DFT-PBEsol predicts that cubic rocksalt (B1) Al0.83Sc0.17N with 8.33% lanthanum substitution on the cation sublattice (stress-free, Al36Sc8La4N48 SQS supercell, one configuration) (remark: not checked against measurements) has an a lattice parameter of 4.279 angstrom.